Computed values

We ran r2SCAN on an In atom (with a share of the trapped electrons; neighbours O at 2.13, 2.19, 2.21 and 2.34 Å; nearest metal Ga at 2.72 Å; 2.93 Å from the defect) at interstitial H (charge -1; as a hydroxyl; nearest metals Zn at 2.4 Å, In at 2.5 Å, In at 2.5 Å, In at 2.6 Å and In at 2.9 Å) in In-Ga-Zn oxide (amorphous, 2:3:1 metal atomic ratio) (remark: such values missed their lab check, which had only other elements; a learned potential made the glass; metals trap two of the electrons, and in HSE06 such forms are almost never as stable as charge +1; includes a lasting rearrangement of the glass) and found that its quadrupole coupling C_Q of ¹¹⁵In is 231 MHz and its field-gradient asymmetry η is 0.50.

When the point defect W(i) in monoclinic zirconium dioxide [P2_1/c] is calculated with HSE06 (remark: a lower state may be missing; spin-orbit coupling matters here, and is left out; less sure for a partly filled d or f shell; the host's gap may be too narrow; this method missed its lab check), the transition level above valence band (+3/+2) is 3.21 eV, the transition level below conduction band (+3/+2) is 2.05 eV, the transition level above valence band (+2/+1) is 3.80 eV, the transition level below conduction band (+2/+1) is 1.46 eV, the transition level above valence band (+1/0) is 4.28 eV and the transition level below conduction band (+1/0) is 0.98 eV.

When the Al(Hf)–V(O) center in ordered Hf0.5Zr0.5O2 [Pc] (ferroelectric orthorhombic phase with alternating (001) planes of Hf and Zr, q = +2, S = 1/2, at the O site neighboring 2 Hf and 2 Zr at 2.19 Å on average, near-C1 symmetry) is calculated with DD-PBE0 on HSE06 geometries, the net spin on all the Al atoms is -0.01 electrons, the net spin on all the Hf atoms is -0.01 electrons, the net spin on all the O atoms is 1.03 electrons and the net spin on all the Zr atoms is -0.01 electrons.

We ran PBE0-D3(BJ)//ωB97X-D3(BJ) on the gas-phase reaction MoOCl4 + SiCl(OSiH3)3 → Mo(OSi(OSiH3)3)Cl5 (second reactant: a molecular model of a chloride; surface modeled: silica) (remark: not checked against measurements) and found that its reaction enthalpy at 298 K is 16.6 kJ/mol.

When H3PO4-promoted hydrolytic cleavage of the Si–O bond of Si(NH2)2(OH)-OSiH3 (a cluster representing silicon oxynitride) in water (3 additional explicit water molecules, 1 M etchant, associative mechanism) is calculated with PBE0-D3(BJ)/SMD//B3LYP-D4 (remark: this method missed its lab check; the vibrations don't confirm a saddle), the Gibbs energy of the first transition state relative to the separated reactants (Si-O forms and H transfer, 25 °C) is 5.5 kJ/mol.

We ran r2SCAN+rVV10 on the reaction Hf(OtBu)4 → Hf(OtBu)3* + OtBu* (Hf(OtBu)4 = tetrakis(tert-butoxo)hafnium) at a full inhibitor layer of aniline (bound by aniline → C6H6N* + ½ H2; 1.9 per nm²) on bare (0001) face of ruthenium (1.57 nm² surface unit cell) and found that its reacting Hf-O distance at the transition state is 2.99 Å and its reacting O-Ru distance at the transition state is 2.24 Å.

We ran RPBE-D3//r2SCAN+rVV10 on OH adsorbed on β-Si3N4(0001) carrying 6.0 F atoms and 6.0 NH groups per square nanometre (adsorbed without dissociation, 0.67/nm²) (remark: not checked against measurements; the gap nearly closes, so it's sensitive to the cell and method; a bond of the surface opens) and found that its adsorption energy (negative if bound) is -0.79 eV.

When the point defect Co(Hf) in baddeleyite-type hafnia (spin-polarized, total moment 5 μB at charge state 0 and 4 μB at charge state -1) is calculated with r2SCAN (remark: the same atoms are lower as another defect; the spin is unsure; such values missed their lab check), the emission width at 0 K (electron capture at charge 0) is 0.46 eV.